Computed values

Pb4Hf2Ta2O13 (Imm2) was studied in r²SCAN+rVV10, where its mass density equals 9.65 g/cc, its energy relative to competing phases equals -6 meV/atom and its E_coh per atom equals 6.49 eV atom⁻¹. Within r2SCAN, RbBaH3 (P4/nmm) is found to have a mass density of 3.44 g/cc, an energy relative to competing phases of 27 meV/atom and an E_coh per atom of 2.42 eV atom⁻¹. Within r²SCAN+rVV10, Au3InBi (P21/c) is found to have a mass density of 13.68 g/cc, an E_coh per atom of 3.40 eV atom⁻¹ and a density of states at the Fermi energy of 0.365 per eV per atom. ZnBeS2 (I-42d) was studied in r2SCAN, where its mass density equals 3.42 g/cc, its energy relative to competing phases equals 12 meV/atom and its E_coh per atom equals 3.88 eV atom⁻¹. Within r2SCAN, SrCdF4 (P4/mmm) is found to have a mass density of 5.25 g/cc and an E_coh per atom of 4.41 eV atom⁻¹. NaInO2 (I41/amd) was studied in r2SCAN, where its mass density equals 5.84 g/cc, its energy relative to competing phases equals 58 meV/atom and its E_coh per atom equals 4.11 eV atom⁻¹. PbTi2SnO6 (P4mm) was studied in r²SCAN+rVV10, where its mass density equals 6.64 g/cc, its energy relative to competing phases equals 50 meV/atom and its E_coh per atom equals 5.91 eV atom⁻¹. Within r²SCAN+rVV10, Ba2HgTeO6 (R-3) is found to have a mass density of 7.73 g/cc, an energy relative to competing phases of -17 meV/atom and an E_coh per atom of 4.49 eV atom⁻¹. Within r2SCAN, LiErS2 (R-3m) is found to have a mass density of 4.97 g/cc and an energy relative to competing phases of -64 meV/atom. Within r2SCAN, ZrOs2 (Fd-3m) (no spin) is found to have a mass density of 15.57 g/cc, an E_coh per atom of 7.68 eV atom⁻¹ and a density of states at the Fermi energy of 0.937 per eV per atom. RbLiZnO2 (C2/c) was studied in r2SCAN, where its mass density equals 4.67 g/cc, its energy relative to competing phases equals 34 meV/atom and its E_coh per atom equals 3.55 eV atom⁻¹. Within r2SCAN, Ir5Ga4Sn (I4mm) is found to have a mass density of 15.05 g/cc, an E_coh per atom of 5.38 eV atom⁻¹ and a density of states at the Fermi energy of 0.17 per eV per atom. Within BEEF-vdW, CsRbK2F4 (P4/mmm) is found to have a mass density of 3.16 g/cc. Within r2SCAN, AcRuGa2 (Cmcm) is found to have a mass density of 8.69 g/cc, an energy relative to competing phases of 1 meV/atom, an E_coh per atom of 4.45 eV atom⁻¹ and a density of states at the Fermi energy of 0.54 per eV per atom. Within r2SCAN, Ga4As (P-3m1) is found to have a mass density of 5.30 g/cc, an energy relative to competing phases of 257 meV/atom, an E_coh per atom of 2.77 eV atom⁻¹ and a density of states at the Fermi energy of 0.28 per eV per atom. Ti2GaN MAX phase was studied in r2SCAN, where its mass density equals 5.78 g/cc, its energy relative to competing phases equals -42 meV/atom, its E_coh per atom equals 5.57 eV atom⁻¹ and its density of states at the Fermi energy equals 0.41 per eV per atom. In experiments on Ti2GaN (P63/mmc), the density is 5.73 g/cm³ (hexagonal, calculated from lattice parameters). L12 La3In was studied in r2SCAN, where its mass density equals 6.73 g/cc, its energy relative to competing phases equals 6 meV/atom, its E_coh per atom equals 3.93 eV atom⁻¹ and its density of states at the Fermi energy equals 1.18 per eV per atom. Zn4SiTe6 (C222) was studied in r²SCAN+rVV10, where its mass density equals 5.47 g/cc, its energy relative to competing phases equals 10 meV/atom and its E_coh per atom equals 2.82 eV atom⁻¹. CoNiGa2Ge (P3m1) was studied in r2SCAN, where its mass density equals 8.14 g/cc, its energy relative to competing phases equals 23 meV/atom, its E_coh per atom equals 4.04 eV atom⁻¹ and its density of states at the Fermi energy equals 0.27 per eV per atom. Within r2SCAN, HfPd2Zn (I4/mmm) is found to have a mass density of 12.03 g/cc, an E_coh per atom of 4.71 eV atom⁻¹ and a density of states at the Fermi energy of 0.272 per eV per atom. Within r2SCAN, BiCd2O2(PO4) (Cmc21) is found to have a mass density of 6.85 g/cc, an energy relative to competing phases of -20 meV/atom and an E_coh per atom of 4.29 eV atom⁻¹. KBaNiF7 (P21) was studied in r²SCAN+U, where its mass density equals 3.54 g/cc and its energy relative to competing phases equals 113 meV/atom. Within PBE, CsAu3Sn4 (P-3m1) is found to have a mass density of 8.43 g/cc, an energy relative to competing phases of 52 meV/atom, an E_coh per atom of 3.01 eV atom⁻¹ and a density of states at the Fermi energy of 0.45 per eV per atom. YZrSb (P4/nmm) was studied in PBE, where its mass density equals 6.55 g/cc, its energy relative to competing phases equals -52 meV/atom, its E_coh per atom equals 5.20 eV atom⁻¹ and its density of states at the Fermi energy equals 1.00 per eV per atom.